Calculations on Ag2NiF4 (Pbam) with r²SCAN+U yield a magnetization M of 0.00 μB per atom.